First-principles data

[r²SCAN] orthorhombic MgAuAl [Pnma]: density = 7.64 g/cm³, energy above competing phases = -28 meV/atom, cohesive energy = 3.43 eV/atom, states at Fermi level = 0.32 per eV per atom
[PBE] orthorhombic SbOF (antimony(III) oxide fluoride) [Pmn2_1]: density = 5.11 g/cm³, cohesive energy = 4.03 eV/atom
[r²SCAN] orthorhombic Gd2B4C [Immm]: density = 7.34 g/cm³, energy above competing phases = 9 meV/atom, cohesive energy = 6.35 eV/atom, states at Fermi level = 0.21 per eV per atom
[PBE] LiLuRh [Pnma]: density = 8.63 g/cm³, energy above competing phases = 87 meV/atom, cohesive energy = 4.37 eV/atom, states at Fermi level = 0.31 per eV per atom
[r²SCAN+U] monoclinic Na2CrF4 [P2_1/c]: density = 3.27 g/cm³
[optB86b-vdW] hexagonal KAgS [P6_3/mmc]: density = 4.05 g/cm³
[r²SCAN] orthorhombic TlCrBrCl2 [Cmcm]: density = 4.90 g/cm³, energy above competing phases = -1 meV/atom, cohesive energy = 3.13 eV/atom
[r²SCAN] rhombohedral LiEuF3 [R-3c]: density = 6.28 g/cm³, energy above competing phases = 27 meV/atom, cohesive energy = 4.97 eV/atom
[r²SCAN] tetragonal EuPtAs [I4_1md]: density = 10.52 g/cm³, energy above competing phases = -102 meV/atom, cohesive energy = 4.82 eV/atom, states at Fermi level = 0.78 per eV per atom
[r²SCAN] orthorhombic ThHfPt2 [Pnma], nonmagnetic calculation: density = 15.48 g/cm³, states at Fermi level = 0.63 per eV per atom
[PBE] orthorhombic GdCuZn [Imm2]: density = 8.15 g/cm³, energy above competing phases = 8 meV/atom, cohesive energy = 3.09 eV/atom, states at Fermi level = 0.67 per eV per atom
[r²SCAN] tetragonal HfSiSe (hafnium silicon selenide) [P4/nmm]: density = 8.20 g/cm³, energy above competing phases = -36 meV/atom, cohesive energy = 5.62 eV/atom, states at Fermi level = 0.17 per eV per atom; vs experimental value: density = 8.65 g/cm³ (tetragonal, X-ray density)
[r²SCAN] cubic CaY3Se3 [Pm-3m]: density = 4.82 g/cm³, energy above competing phases = 105 meV/atom, cohesive energy = 4.85 eV/atom, states at Fermi level = 0.36 per eV per atom
[r²SCAN+rVV10] hexagonal K4Sr2SnAs4 [P6_3cm]: density = 3.48 g/cm³, energy above competing phases = -22 meV/atom, cohesive energy = 2.97 eV/atom
[r²SCAN+U] monoclinic Ac2CoMnO6 [C2/m]: density = 8.96 g/cm³, energy above competing phases = -66 meV/atom
[r²SCAN+rVV10] monoclinic K2Pb2S3 [C2/c]: density = 4.45 g/cm³, cohesive energy = 3.43 eV/atom
[r²SCAN] RbScTa2O7 [I-4m2]: density = 6.98 g/cm³, energy above competing phases = 56 meV/atom, cohesive energy = 6.83 eV/atom
[r²SCAN] tetragonal CaCuSeF [P4/nmm]: density = 5.13 g/cm³, energy above competing phases = 11 meV/atom, cohesive energy = 4.57 eV/atom
[r²SCAN+U+rVV10] MnC2O5 [Fd-3m]: density = 3.92 g/cm³, energy above competing phases = 224 meV/atom
[r²SCAN] orthorhombic ZrMn6Ga6 [Amm2]: density = 7.02 g/cm³, energy above competing phases = 64 meV/atom, cohesive energy = 3.48 eV/atom, states at Fermi level = 0.60 per eV per atom
[PBE] SiC [P-3m1]: density = 3.11 g/cm³, cohesive energy = 6.30 eV/atom; vs experimental value: SiC (hexagonal, P63mc): density = 3.17 g/cm³ (single crystal); SiC (phase not stated): cohesive energy = 6.34 eV per atom (bulk 3D crystal)
[r²SCAN] tetragonal NaCrSe [P4/nmm]: density = 4.18 g/cm³, energy above competing phases = 179 meV/atom, cohesive energy = 3.10 eV/atom, states at Fermi level = 0.03 per eV per atom
[r²SCAN] rhombohedral Cs3AuSn2 [R3]: density = 4.66 g/cm³, cohesive energy = 2.30 eV/atom
[PBE] monoclinic Hg2SO4 (dimercury sulfate) [P2/c]: density = 6.37 g/cm³, energy above competing phases = -94 meV/atom, cohesive energy = 3.21 eV/atom